1. amorphous Si oxynitride with 51% N: r2SCAN (remark: a learned potential made the glass) static relative permittivity 6.29
2. amorphous germanium-silicon-tellurium-selenium (40 at.% Ge, 20 at.% Si, 13 at.% Te and 27 at.% Se): r²SCAN with HSE06's shift (remark: a learned potential made the glass) n at 1550 nm 3.913